Computed values

silicon (No. 227), Se dopant on the Si lattice site at the Shockley partial with 90° between its line and Burgers vector, Burgers vector 1/6⟨112⟩, line along ⟨110⟩, glide plane (111), core structure: glide set, with the double-period reconstruction, one defect per 15.4 Å of line by HSE06 on r2SCAN geometries (remark: the same calculation in r2SCAN missed its lab check) → binding energy to the dislocation (positive if they attract, Fermi level at mid-gap, charge 0 at the core and +1 in the bulk) 0.85 eV, binding energy to the dislocation (positive if they attract, charge +2) 0.34 eV, binding energy to the dislocation (positive if they attract, charge +1) 0.69 eV, binding energy to the dislocation (positive if they attract, charge 0) 1.19 eV
Zr(OSiH3)2(OH)-OSiH3 cluster (model of a silicate of Zr) at the second transition state of aqueous Zr-O cleavage by HF, 3 further explicit waters, etchant at 1 mol/L, a path on which the metal first binds the new group; at this point: 2 H transfers by B3LYP-D4/C-PCM → Zr-O distance (bond to the leaving group) 2.206 Å, magnitude of the imaginary frequency 875 cm-1